Li₃SiBO₅ [#33]; DFT (r2SCAN); heat of formation: -2.6 eV/atom
SbIO₆ [#148]; r²SCAN+rVV10; heat of formation: -0.8 eV/atom
TlAsS2 [P21/c]; r²SCAN+rVV10; heat of formation: -0.3 eV/atom
LiMgI₃ [#148]; r²SCAN+rVV10; heat of formation: -1.2 eV/atom
K₂BaCe₂As₄ [#166]; r²SCAN+rVV10; heat of formation: -1.1 eV/atom
BaSrPdHg [F-43m]; r²SCAN+rVV10; heat of formation: -0.5 eV/atom
CaAl₂Se₄ [#66]; DFT (r2SCAN); heat of formation: -1.4 eV/atom
CaGaC₃ [#191]; DFT (r2SCAN); heat of formation: -0.3 eV/atom